Calculated properties

Within r2SCAN, an In atom (bonded to 7 O at 2.13 to 2.59 Å) in amorphous InGaZnO_x (In/Ga/Zn molar ratio 1/2/1) (quenched, defect-free, sample ID 5) (remark: such values missed their lab check, which had only other elements; a learned potential made the glass; the sign means little, as η is near 1) is found to have a ¹¹⁵In C_Q of -198 MHz and a quadrupolar asymmetry parameter ηQ of 0.97.
Within HSE06 on r2SCAN geometries, an In atom (neighbours O at 2.10, 2.16, 2.16, 2.45 and 2.47 Å; H at 1.83 Å; nearest metal Zn at 3.03 Å; 1.83 Å from the defect) at an O vacancy holding two H (charge 0; as two H on metals; the missing O was bonded to 4 In; nearest metals In at 2.2 Å, In at 2.3 Å, In at 2.4 Å, In at 2.8 Å and Zn at 3.0 Å) in amorphous In-Ga-Zn oxide (In:Ga:Zn = 2:1:3) (remark: such values missed their lab check, which had only other elements; a learned potential made the glass) is found to have a ¹¹⁵In C_Q of 226 MHz and a quadrupolar asymmetry parameter ηQ of 0.72.
Within HSE06 on r2SCAN geometries, an In atom (bonded to 5 O and 1 H; to 6 O without the defect; 2.12 Å from the defect) at an O vacancy holding one H (charge +1; as H on metal; the missing O was bonded to 3 In and 1 Zn; nearest metals In at 2.1 Å, In at 2.2 Å, In at 2.6 Å, Zn at 3.3 Å and In at 3.4 Å) in amorphous In-Zn-O with In:Zn = 5:1 (remark: such values missed their lab check, which had only other elements; a learned potential made the glass; the sign means little, as η is near 1) is found to have a ¹¹⁵In C_Q of -234 MHz.
Within r2SCAN, an In atom (bonded to 6 O; 3.02 Å from the defect) at an O vacancy (charge 0; the missing O was bonded to 1 In and 2 Ga; nearest metals Ga at 1.5 Å, In at 2.1 Å, Ga at 2.1 Å, In at 3.0 Å and In at 3.5 Å) in amorphous In-Ga-O with In:Ga = 2:1 (remark: such values missed their lab check, which had only other elements; a learned potential made the glass) is found to have a ¹¹⁵In C_Q of -219 MHz and a quadrupolar asymmetry parameter ηQ of 0.39.
An In atom (bonded to 5 O; 3.85 Å from the defect) (the higher in coupling of 2 such) at an O vacancy holding one H (charge +1; as H on metal; the missing O was bonded to 2 In and 1 Ga; nearest metals In at 2.0 Å, Ga at 2.0 Å, In at 2.1 Å, Ga at 3.2 Å and Zn at 3.6 Å) in amorphous InGaZnO_x (In/Ga/Zn molar ratio 2/1/2) was studied in LAK on r2SCAN geometries (remark: such values missed their lab check, which had only other elements; a learned potential made the glass; includes a lasting rearrangement of the glass), where its ¹¹⁵In C_Q equals -147 MHz.
An In atom (bonded to 6 O at 2.08 to 2.35 Å) in amorphous InGaZnO_x (In/Ga/Zn molar ratio 3/2/1) (quenched, defect-free, sample ID 3) was studied in r2SCAN (remark: such values missed their lab check, which had only other elements; a learned potential made the glass), where its ¹¹⁵In C_Q equals -238 MHz and its quadrupolar asymmetry parameter ηQ equals 0.42.
Within LAK on r2SCAN geometries, an In atom (bonded to 6 O; 3.94 Å from the defect) at an O vacancy (charge +2; the missing O was bonded to 3 In and 1 Ga; nearest metals In at 2.1 Å, In at 2.2 Å, In at 2.6 Å, Ga at 2.6 Å and In at 3.6 Å) in amorphous In-Ga-O with In:Ga = 3:1 (remark: such values missed their lab check, which had only other elements; a learned potential made the glass) is found to have a ¹¹⁵In C_Q of -232 MHz.
An In atom (bonded to 6 O at 2.06 to 2.46 Å) in amorphous InGaZnO_x (In/Ga/Zn molar ratio 3/1/1) (quenched, defect-free, sample ID 6) was studied in HSE06 on r2SCAN geometries (remark: such values missed their lab check, which had only other elements; a learned potential made the glass), where its ¹¹⁵In C_Q equals -266 MHz.
An In atom (bonded to 5 O; to 6 O without the defect; 2.82 Å from the defect) at interstitial H (charge +1; as a hydroxyl; nearest metals Zn at 2.5 Å, In at 2.8 Å, In at 2.9 Å, In at 3.0 Å and In at 3.0 Å) in amorphous InGaZnO_x (In/Ga/Zn molar ratio 10/1/1) was studied in HSE06 on r2SCAN geometries (remark: such values missed their lab check, which had only other elements; a learned potential made the glass; the structure isn't a minimum in HSE06; includes a lasting rearrangement of the glass), where its ¹¹⁵In C_Q equals 283 MHz.
Within r2SCAN, an In atom (bonded to 4 O; 3.89 Å from the defect) at an O vacancy holding one H (charge -1; as H on metal; the missing O was bonded to 3 In and 1 Zn; nearest metals In at 1.7 Å, Zn at 1.7 Å, In at 2.1 Å, In at 2.5 Å and Ga at 3.6 Å) in InGaZnO4 in the amorphous state (remark: such values missed their lab check, which had only other elements; a learned potential made the glass; it may ionize in a larger cell; metals trap two of the electrons, and in HSE06 such forms are almost never as stable as charge +1) is found to have a ¹¹⁵In C_Q of 188 MHz and a quadrupolar asymmetry parameter ηQ of 0.29.
Within HSE06 on r2SCAN geometries, an In atom (bonded to 6 O; 3.83 Å from the defect) at an O vacancy (charge +2; the missing O was bonded to 1 In and 3 Zn; nearest metals Zn at 1.9 Å, Zn at 2.3 Å, Zn at 2.4 Å, In at 2.5 Å and In at 3.3 Å) in amorphous In-Zn-O with In:Zn = 2:1 (remark: such values missed their lab check, which had only other elements; a learned potential made the glass; the sign means little, as η is near 1) is found to have a ¹¹⁵In C_Q of -308 MHz.
An In atom (bonded to 7 O; to 6 O without the defect; 2.59 Å from the defect) at interstitial H (charge -1; as a hydroxyl; nearest metals In at 2.6 Å, In at 2.7 Å, In at 2.7 Å, In at 2.9 Å and In at 2.9 Å) in In2O3 in the amorphous state was studied in LAK on r2SCAN geometries (remark: such values missed their lab check, which had only other elements; a learned potential made the glass; metals trap two of the electrons, and in HSE06 such forms are almost never as stable as charge +1; includes a lasting rearrangement of the glass), where its ¹¹⁵In C_Q equals 185 MHz.
An In atom (bonded to 4 O at 2.01 to 2.12 Å) in amorphous In-Ga-Zn oxide (In:Ga:Zn = 2:3:1) (defect-free, quenched sample 6) was studied in r2SCAN (remark: such values missed their lab check, which had only other elements; a learned potential made the glass), where its ¹¹⁵In C_Q equals 203 MHz and its quadrupolar asymmetry parameter ηQ equals 0.52.
Within r2SCAN, an In atom (neighbours O at 2.18, 2.19, 2.19, 2.21 and 2.23 Å; H at 1.96 Å; nearest metal In at 3.05 Å; 1.96 Å from the defect) at interstitial H (charge -1; as H on metal; nearest metals In at 2.0 Å, In at 2.0 Å, Zn at 2.6 Å, Zn at 3.0 Å and Ga at 3.2 Å) in amorphous InGaZnO_x (In/Ga/Zn molar ratio 5/1/3) (remark: such values missed their lab check, which had only other elements; a learned potential made the glass; usually not the lowest form at this charge) is found to have a ¹¹⁵In C_Q of 114 MHz and a quadrupolar asymmetry parameter ηQ of 0.76.
An In atom (neighbours O at 2.05, 2.11, 2.17, 2.25, 2.27 and 2.55 Å; nearest metal Zn at 3.14 Å; 2.74 Å from the defect) at interstitial H (charge +1; as a hydroxyl; nearest metals Zn at 2.4 Å, In at 2.6 Å, In at 2.7 Å, Zn at 2.9 Å and Zn at 3.0 Å) in amorphous InGaZnO_x (In/Ga/Zn molar ratio 1/1/2) was studied in HSE06 on r2SCAN geometries (remark: such values missed their lab check, which had only other elements; a learned potential made the glass), where its ¹¹⁵In C_Q equals -356 MHz and its quadrupolar asymmetry parameter ηQ equals 0.83.
An In atom (bonded to 6 O; 3.72 Å from the defect) at an O vacancy (charge +2; the missing O was bonded to 1 In and 3 Zn; nearest metals Zn at 2.2 Å, In at 2.3 Å, Zn at 2.3 Å, Zn at 2.9 Å and Zn at 3.7 Å) in amorphous InGaZnO_x (In/Ga/Zn molar ratio 5/1/6) was studied in r2SCAN (remark: such values missed their lab check, which had only other elements; a learned potential made the glass; includes a lasting rearrangement of the glass), where its ¹¹⁵In C_Q equals 195 MHz and its quadrupolar asymmetry parameter ηQ equals 0.68.
An In atom (bonded to 5 O and 1 H; to 6 O without the defect; 2.03 Å from the defect) at an O vacancy holding two H (charge +2; as one H on metal and a hydroxyl; the missing O was bonded to 3 In and 1 Zn; nearest metals Zn at 1.8 Å, In at 2.2 Å, In at 2.3 Å, In at 2.8 Å and In at 3.0 Å) in amorphous In-Zn-O with In:Zn = 1:1 was studied in r2SCAN (remark: such values missed their lab check, which had only other elements; a learned potential made the glass), where its ¹¹⁵In C_Q equals 230 MHz and its quadrupolar asymmetry parameter ηQ equals 0.38.
An In atom (bonded to 4 O; 1.82 Å from the defect) at an O vacancy with one H 3.2 Å away (charge -1; as H on metal; the missing O was bonded to 3 In and 1 Ga; the metals nearest to the vacant site are Ga at 1.7 Å, In at 1.8 Å, In at 2.5 Å, Ga at 3.6 Å and Ga at 3.7 Å) in amorphous In-Ga oxide (In:Ga = 1:1) was studied in r2SCAN (remark: such values missed their lab check, which had only other elements; a learned potential made the glass; metals trap two of the electrons, and in HSE06 such forms are almost never as stable as charge +1), where its ¹¹⁵In C_Q equals 296 MHz and its quadrupolar asymmetry parameter ηQ equals 0.33.
An In atom (with a share of the trapped electrons; neighbours O at 2.13, 2.15 and 2.16 Å; nearest metal Ga at 2.64 Å; 1.73 Å from the defect) at an O vacancy with one H 2.3 Å away (charge -1; as H on metal; the missing O was bonded to 1 In and 2 Ga; the metals nearest to the vacant site are Ga at 1.7 Å, In at 1.7 Å, Ga at 2.2 Å, Zn at 3.2 Å and In at 3.2 Å) in amorphous InGaZnO_x (In/Ga/Zn molar ratio 2/1/1) was studied in LAK on r2SCAN geometries (remark: such values missed their lab check, which had only other elements; a learned potential made the glass; it may ionize in a larger cell; metals trap two of the electrons, and in HSE06 such forms are almost never as stable as charge +1), where its ¹¹⁵In C_Q equals 293 MHz and its quadrupolar asymmetry parameter ηQ equals 0.85.
An In atom (bonded to 5 O; to 4 O without the defect; 2.99 Å from the defect) at an O vacancy with one H 3.9 Å away (charge -1; as H on metal; the missing O was bonded to 1 In and 3 Zn; the metals nearest to the vacant site are In at 1.7 Å, Zn at 1.8 Å, In at 2.4 Å, In at 2.5 Å and Zn at 3.2 Å) in amorphous In-Zn-O with In:Zn = 1:2 was studied in HSE06 on r2SCAN geometries (remark: such values missed their lab check, which had only other elements; a learned potential made the glass; it may ionize in a larger cell; metals trap two of the electrons, and in HSE06 such forms are almost never as stable as charge +1; includes a lasting rearrangement of the glass; the sign means little, as η is near 1), where its ¹¹⁵In C_Q equals -272 MHz.
Within HSE06 on r2SCAN geometries, an In atom (bonded to 6 O; 3.63 Å from the defect) at an O vacancy holding two H (charge 0; as two H on metals; the missing O was bonded to 4 In; nearest metals In at 2.1 Å, In at 2.2 Å, In at 2.3 Å, In at 2.4 Å and Ga at 3.2 Å) in amorphous InGaZnO_x (In/Ga/Zn molar ratio 4/1/1) (remark: such values missed their lab check, which had only other elements; a learned potential made the glass; the sign means little, as η is near 1) is found to have a ¹¹⁵In C_Q of 158 MHz.